Simulation summary

gaseous HCS⁺, singlet, cation of: thioformyl radical by ωB97X-D3(BJ) → Hirshfeld charge of the carbon atom 0.23 e, Hirshfeld charge of the sulfur atom 0.57 e, Hirshfeld charge of the hydrogen atom 0.20 e
fluorinated silicate glass (SiOF) containing 7 at.% F (Si₃₆F₈O₆₈ cell), reaction Si-F + HF → Si-F + HF of one molecule with one Si-F bond, at one 1.58 Å bond picked for a low transition state, with the attacked Si bonded to F at 1.58, O at 1.60, O at 1.61 and O at 1.61 Å, and the leaving F to Si at 1.58 Å, the 1st of 2 such by PBE0-D3(BJ) on r2SCAN+rVV10 geometries (remark: the same calculation in r2SCAN+rVV10 missed its lab check on reaction energies; the glass is a bond-switching model; an exchange, so it measures only a rearrangement of the glass) → final-state energy relative to the free reactant molecule and pristine glass (by-product in the gas phase, negative if exoergic) 0.00 eV